Simulation summary

When WIr in P4/mmm, tetragonal is calculated with DFT (LDA), the density of states within about 0.2 eV of the Fermi level is 0.451 states/eV per atom and the mean Fermi velocity is 7.745 10⁵ m/s.

We ran DFT-PBEsol on rock-salt HfN in Fm-3m and found that its density of states within about 0.2 eV of the Fermi level is 0.312 states/eV per atom and its mean Fermi velocity is 10.74 10⁵ m/s.

When BiSb6 in C2/m is calculated with DFT-PBEsol, the density of states within about 0.2 eV of the Fermi level is 0.508 states/eV per atom.

When Ta2Nb4CN2 in C2, monoclinic (uniaxial strain ∥ [001]: +0.5%) is calculated with DFT-PBE, the density of states within about 0.2 eV of the Fermi level is 0.333 states/eV per atom, the energy relative to the unstrained cell is 0.331 meV/atom and the uniaxial stress, positive in tension is 1.750 GPa.

We ran BLYP on ordered HgS0.5Se0.5 in P4/mmm, tetragonal and found that its density of states within about 0.2 eV of the Fermi level is 0.463 states/eV per atom and its mean Fermi velocity is 4.681 10⁵ m/s.

When Co2ZrSnH6 in Amm2, orthorhombic (ferromagnetic (100) planes stacked antiferromagnetically) is calculated with optB86b-vdW, the density of states within about 0.2 eV of the Fermi level is 0.483 states/eV per atom and the spin polarisation near the Fermi level is -3.30 %.

We ran LAK on WAl in Cmmm, orthorhombic and found that its density of states within about 0.2 eV of the Fermi level is 0.428 states/eV per atom and its mean Fermi velocity is 7.348 10⁵ m/s.

We ran DFT-r2SCAN on CdSnSb2 in P3m1 (+3% uniaxial strain along [0001], other dimensions held) and found that its density of states within about 0.2 eV of the Fermi level is 0.241 states/eV per atom, its energy relative to the unstrained cell is 6.428 meV/atom and its uniaxial stress, positive in tension is 1.992 GPa.